DFT results

| compound | functional | remark | log10 of the forward rate constant in s⁻¹ (200 °C, per site at unit coverages) | log10 of the forward rate constant in s⁻¹ (300 °C, per site at unit coverages) | log10 of the forward rate constant in s⁻¹ (400 °C, per site at unit coverages) | log10 of the backward rate constant in s⁻¹ (300 °C, per site at unit coverages) |
|---|---|---|---|---|---|---|
| surface reaction MoF5(ads) + Al(ads) → MoF4(ads) + AlF(ads) on Mo(110) | harmonic transition-state theory on rev-vdW-DF2 | this method missed its lab check on barriers; only an estimate, as no saddle converged | 9.0 | 9.6 | 10.1 | -2.5 |
| the reaction Ru(EtCp)* + O* → Ru(cyclo[C(CH2CH3)CCHCHCH])* + OH* on Ru(10-15) | harmonic transition-state theory on rev-vdW-DF2 | this method missed its lab check on barriers; the barrier may be far too high, as the path may not begin at the reactant's lowest pose | -2.4 | 0.4 | 2.3 | 4.1 |